DFT results

Formula & Case & Theory & Remark & Relative energy with respect to the ferroelectric Pca2_1 film [meV per formula unit] \\
\hline
HfO$_{2}$:Y (6.25 cat%) in the monoclinic P21/c phase with compensating V_O on 1.56% of sites & clamped to the polar phase's (111) plane at +2% biaxial strain, in its own lowest orientation, one quasi-random Hf30Y2O63 cell & DFT (r2SCAN) & not checked against measurements & -11.0 \\
antipolar orthorhombic (Pbca) ZrO$_{2}$ doped with 12.5 cat.% Ga, charge-compensated by oxygen vacancies on 3.12% of the O sites & clamped to the polar phase's (111) plane at +2% biaxial strain, in its own lowest orientation, one quasi-random Zr28Ga4O62 cell & r2SCAN+rVV10 & not checked against measurements; the polar phase is strongly distorted & 50.0 \\
ZrO$_{2}$:Mg (6.25 cat%) in the monoclinic P21/c phase with compensating V_O on 3.12% of sites & clamped to the polar phase's (001) plane at 0% biaxial strain, in its own lowest orientation, one quasi-random Zr30Mg2O62 cell & r2SCAN+rVV10 & not checked against measurements; the polar phase is strongly distorted & -30.8 \\
antipolar orthorhombic (Pbca) ZrO$_{2}$ doped with 12.5 cat.% Sc, charge-compensated by oxygen vacancies on 3.12% of the O sites & clamped to the polar phase's (001) plane at +2% biaxial strain, in its own lowest orientation, one quasi-random Zr28Sc4O62 cell & DFT (r2SCAN) & not checked against measurements; the polar phase is strongly distorted & -8.9 \\